| Crystal | Symmetry | Functional | Remark | Result |
|---|---|---|---|---|
| rhombohedral ordered Sn0.125Ge0.875Te | #160 | r2SCAN with spin–orbit coupling | The undoped crystal's own electrons and holes change the coefficient by 10 μV/K or more up to 10¹⁸ per cm³ at 600 K and up to 10¹⁹ at 900 K, and the second set's often at heavier doping and lower temperature too. Those values hang on the gap, and on giving electrons and holes the same relaxation time. r2SCAN usually makes a gap too narrow. HSE06 gives these bands a gap of 0.53 eV | intrinsic electrical conductivity in the a direction divided by the relaxation time at room temperature 0.0010 ×10¹⁸ per Ω m s; intrinsic electrical conductivity in the a direction divided by the relaxation time at 600 K 0.17 ×10¹⁸ per Ω m s; intrinsic electrical conductivity in the a direction divided by the relaxation time at 900 K 1.4 ×10¹⁸ per Ω m s; undoped electrical conductivity over relaxation time along the c axis at room temperature 0.0021 ×10¹⁸ per Ω m s; undoped electrical conductivity over relaxation time along the c axis at 600 K 0.23 ×10¹⁸ per Ω m s; undoped electrical conductivity over relaxation time along the c axis at 900 K 1.4 ×10¹⁸ per Ω m s |
| orthorhombic NdGaO3 | #62 | r2SCAN | - | O a-axis RMS displacement at 298 K 0.077 Å; O rms displacement from equilibrium along b, ⟨u_b²⟩^(1/2), at 298 K 0.075 Å; O c-axis RMS displacement at 298 K 0.074 Å |